Calculated properties

MgLaAgIn (F-43m, no. 216) by DFT (LDA) => incompressibility 66 GPa
gamma-TiAl (P4/mmm) by mBEEF => volume 15.9 A^3/atom
Mg2CdS3 (Cc, no. 9) by rVV10 (remark: doubtful: it includes the strain energy of another functional's geometry) => energy of mixing ΔE_mix (reference states: CdS and MgS, both in space group F-43m) -0.418 meV per atom
TiMo5 (Cmmm, no. 65), at the lattice parameters of VMo5 by r2SCAN+rVV10 => density of electronic states g(E) within roughly 0.2 eV on either side of the Fermi level 0.430 states/eV per atom
Ag2CuIn (Imm2) by DFT-HSE06 (remark: doubtful: it includes the strain energy of another functional's geometry) => formation energy -0.02 eV atom⁻¹
NaNiCl3 (R-3, no. 148) by DFT-r2SCAN (remark: doubtful) => hole effective mass (harmonic mean over directions) 3.558 m₀
AsPTe3 (Cm, no. 8) by CAM-B3LYP (remark: doubtful: it includes the strain energy of another functional's geometry) => energy of mixing ΔE_mix (reference states: As2Te3 and P2Te3, both in space group C2/m) 7.196 meV per atom
Nb2Zn (I4/mcm, no. 140) by PET-OMat-S (machine-learned potential) => volume 17.1 A^3/atom
Rh7Ga (Fm-3m, no. 225), [001] axis strained uniaxially by +2.4% by mBEEF => calculated E_gap 0.00 eV
NaBaAlH6 (F-43m, no. 216) by DFT (LDA) (remark: doubtful: it includes the strain energy of another functional's geometry) => formation energy -0.43 eV atom⁻¹
Rb2YScS4 (P2/m) by vdW-DF2 => incompressibility 45 GPa
Ba2HfPdO6 (Fm-3m) by DFT-HSE06 => calculated Eg (direct) 2.628 eV
Ba3SrNb2O9 (P-3m1), -1.5% biaxial strain in the (10-10) plane by HSE06+BSE => binding energy E_bind of the lowest momentum-direct exciton 0.722 eV, photon energy of the first optically allowed exciton resonance 4.028 eV, index of refraction at 589 nm (excitons included) 2.200
TaMnFeSn (F-43m, no. 216) by HISS => lowest optical phonon frequency at Γ (imaginary shown as negative) 171.5 cm⁻¹
Pt6ZnSb (Fm-3m, no. 225) by SG4 => ν (Hill average) 0.366, longitudinal sound velocity vl (polycrystalline) 4.274 km s⁻¹, aggregate shear-wave velocity VS 1.966 km s⁻¹, Debye characteristic temperature from elastic data 265.5 K
ordered Ga0.75Al0.25P0.5As0.5 (R3m, no. 160), +1% equibiaxial strain in (11-20) by DD-r2SCANH => calculated Eg (direct) 1.995 eV
NiSe2 (P-3m1) by r2SCAN+rVV10 => density of electronic states g(E) within roughly 0.4 eV on either side of the Fermi level 0.435 states/eV per atom
SrTeO4 (R-3m, no. 166) by N12 => calculated Eg (direct) 1.404 eV
Mg2CuGaSe4 (I-42m) by PET-OMAD-S (machine-learned potential) => lowest optical phonon frequency at Γ (imaginary shown as negative) 65.19 cm⁻¹, Tr(κL)/3 at 300 K 5.390 W/m·K, lattice thermal conductivity perpendicular to the c axis at 300 K 5.724 W/m·K, phonon thermal conductivity along the c-axis at 300 K 4.722 W/m·K, κl,avg (300 K, no isotope scattering) 5.497 W/m·K
Cs2PbZn2O4 (C2/m, no. 12) by DFT-r2SCAN => calculated E_gap 2.00 eV
Ta3VN2 (P3m1, no. 156) by AM05 => calculated E_gap 0.00 eV
MgNi2In (P4/mmm, no. 123) by DFT-r2SCAN => electrical resistivity at 300 K 7.7 micro-ohm cm
CsRbCaH4 (I4mm, no. 107), strained +4.5% in shear between [100] and [001] by DFT-r2SCAN => average nearest-neighbor distance 2.506 Å, shortest bond length from Cs to its first coordination sphere 3.039 Å, distance from cesium to the furthest atom in its first coordination sphere 3.278 Å
In5Ga2Sb7 (R3m, no. 160) by DFT-PBEsol => density of electronic states g(E) within roughly 0.4 eV on either side of the Fermi level 0.069 states/eV per atom, G_Hill 22.20 GPa, aggregate Young's modulus Y (VRH) 57.14 GPa, C11 77.30 GPa, C12 29.85 GPa, C13 25.53 GPa
ordered Sc0.25Ga0.5Al0.25N (P-4m2, no. 115), -3% equibiaxial strain in (110) by DFT-PBEsol => calculated Eg (direct) 2.584 eV
YZr2NbO8 (I-4, no. 82), at the lattice parameters of LaZr2NbO8 by GW (G0W0@r2SCAN) => calculated E_gap 5.13 eV
Ti2Ni3Pd3 (C222, no. 21) by DFT-HSE06 => density of electronic states g(E) within roughly 0.4 eV on either side of the Fermi level 0.426 states/eV per atom, G_Hill 80.42 GPa, aggregate Young's modulus Y (VRH) 212.3 GPa, maximum zone-centre vibrational frequency of the computational cell 256.5 cm⁻¹, energy of mixing ΔE_mix (reference states: TiPd3 and TiNi3, both in space group I4/mmm) 42.63 meV per atom, ν (Hill average) 0.320
ScInGaAl (Pmmm, no. 47) by DFT-r2SCAN => crystal density 5.659 g cm⁻³, average nearest-neighbor distance 2.964 Å, a-axis lattice constant 4.172 Å, b 4.212 Å, unit-cell edge length c 4.283 Å, avg. NN distance at the In site (12 neighbors) 2.986 Å
1T-PtTe2, [11-20] axis strained uniaxially by -1% by r2SCAN+SOC => density of electronic states g(E) within roughly 0.2 eV on either side of the Fermi level 0.384 states/eV per atom, average Fermi velocity 4.829 10⁵ m/s, strain energy 0.818 meV per atom, σ_uniaxial (tensile > 0) -1.028 GPa
Li2AgPSe3S (Cm) by SevenNet-0 (machine-learned potential) (remark: doubtful: it relaxed to a cell whose proportions differ from the given one's by over 8%) => formation energy -0.59 eV atom⁻¹
ordered CdS0.5Se0.5 (I4_1/amd, no. 141), 2 GPa by DFT-PBEsol => lowest optical phonon frequency at Γ (imaginary shown as negative) 46.07 cm⁻¹
Sr4AsSbBr2 (P2/m, no. 10) by PET-OMat-S (machine-learned potential) => volume 36.0 A^3/atom